With r2SCAN+rVV10, we obtain for K3Tm3US8 (R-3m) (remark: 4f levels left out) a theoretical energy gap including spin-orbit interaction of 0.82 eV. Calculations on K3ErBi2S6 (C2/m) with HSE06 (remark: 4f levels left out) yield a theoretical energy gap including spin-orbit interaction of 2.21 eV and a theoretical spin-orbit-corrected direct band-gap energy of 2.22 eV. Calculations on Gd6PuO12 (R-3) with r2SCAN yield a theoretical energy gap including spin-orbit interaction of 0.93 eV. Calculations on ScNpZrO6 (P4_2nm) with r2SCAN yield a theoretical energy gap including spin-orbit interaction of 0.84 eV. With r2SCAN+rVV10, we obtain for AgPuBr6 (C2/m) a theoretical energy gap including spin-orbit interaction of 0.34 eV. Calculations on NpSeBr9 (P2_1/m) with r2SCAN+rVV10 yield a theoretical energy gap including spin-orbit interaction of 0.70 eV. Calculations on Tl3TbBi2S6 (C2/m) with HSE06 (remark: 4f levels left out) yield a theoretical energy gap including spin-orbit interaction of 1.17 eV and a theoretical spin-orbit-corrected direct band-gap energy of 1.59 eV. Calculations on Na3Pm2BiSe6 (C2/m) with HSE06 (remark: 4f levels left out) yield a theoretical energy gap including spin-orbit interaction of 2.62 eV and a theoretical spin-orbit-corrected direct band-gap energy of 2.71 eV.